## hexagonal Nb₂MgN₃ [P6₃22, No. 182]
DFT (r2SCAN) results
total magnetic moment per atom: 0.0 Bohr magnetons per atom

## DyGaI3Br [P21/c]
r2SCAN+rVV10 results
remark: 4f moments left out
total magnetic moment per atom: 0.0 Bohr magnetons per atom

## orthorhombic RuSi₂ [Cmce, No. 64]
DFT (r2SCAN) results
total magnetic moment per atom: 0.0 Bohr magnetons per atom

## tetragonal ordered ScGa₀.₅Al₂.₅ [P4/mmm, No. 123]
r2SCAN+rVV10 results
total magnetic moment per atom: 0.0 Bohr magnetons per atom

## rhombohedral SnRbH₃ [R3m, No. 160]
r2SCAN+rVV10 results
total magnetic moment per atom: 0.0 Bohr magnetons per atom

## CdSiAs2 [Pmc21]
HSEsol results
total magnetic moment per atom: 0.0 Bohr magnetons per atom

## hexagonal W₃Zn₂O₈ [P6₃mc, No. 186]
DFT (r2SCAN) results
total magnetic moment per atom: 0.0 Bohr magnetons per atom

## monoclinic Mo₂V₂C₃ [C2/m, No. 12]
DFT (r2SCAN) results
total magnetic moment per atom: 0.0 Bohr magnetons per atom

## tetragonal AlLiAs₂ [P4̄2₁m, No. 113]
r2SCANh results
total magnetic moment per atom: 0.0 Bohr magnetons per atom

## tetragonal FeMgGe [P4/nmm, No. 129]
DFT (r2SCAN) results
total magnetic moment per atom: 0.8 Bohr magnetons per atom

## monoclinic Au₄HfSc [C2/m, No. 12]
DFT (PBEsol) results
total magnetic moment per atom: 0.0 Bohr magnetons per atom

## hexagonal In₂NiSr₆ [P6̄2m, No. 189]
DFT (PBEsol) results
total magnetic moment per atom: 0.0 Bohr magnetons per atom